[r2SCAN+rVV10] WMo3Se2S6 (P3m1, no. 156): bulk modulus B0 = 57 GPa